Calculated properties

SnTiNb$_2$S$_8$ (space group #8), 2D slab, 2-layer stack
functional: rVV10
work function φ: 5.92 eV

FeGa2Al6 (space group P-62m), (10-10) surface, 18.2 Å film
functional: DFT (PBEsol)
surface energy: 1.02 J/m2